Simulation summary

IrCuZn2 (P4/mmm) / DFT-r2SCAN / Fermi-level DOS including spin-orbit effects: 0.25 per eV per atom / cohesive energy including spin-orbit coupling: 3.53 eV atom⁻¹
Ag$_{3}$FeBr$_{2}$F$_{6}$ (C2, monoclinic) / r2SCAN+U / net magnetization: 0.25 Bohr magnetons per atom
TmPdGa$_{2}$ (Cmcm, orthorhombic) / DFT-r2SCAN / rigidity modulus: 56.8 GPa / Young's modulus: 146 GPa / Poisson's ratio (μ): 0.28 / ρ: 9.68 g/cc / bulk modulus B: 112 GPa / Ranganathan–Ostoja-Starzewski anisotropy index: 0.56
SnNb$_{4}$Se$_{8}$ (C2/m, monoclinic) / r2SCAN+rVV10 / formation energy from the elements: -0.93 eV atom⁻¹